Q: What does transition-state theory on optB88-vdW//r²SCAN+rVV10 (no better than guessing on published processes) give for the initial uptake of RuO4 after the inhibitor (dimethylamino)trimethylsilane (100 Pa; a full layer wherever it stays) on bare Ru(0001) vs. methylated amorphous SiO2 standing in for SiOCH, σ(Si-CH3) = 2.8 nm⁻², σ(OH) = 1.4 nm⁻² (precursor at 10 Pa) (remark: r2SCAN+rVV10 missed its lab check on sticking probabilities; first steps on ideal surfaces, not a film's selectivity; one patch of a glass that a learned potential made; the limits are for a further step that takes 1 s or no time; the slab may have a lower form; this approach missed its lab check on selectivity; uptake on Ru(0001) may be too high; uptake on SiOCH is rough)?
A: The lower limit of log10 of the uptake rate on Ru(0001) over that on SiOCH (350 °C) is 9.2 and the upper limit of log10 of the uptake rate on Ru(0001) over that on SiOCH (350 °C) is 11.9.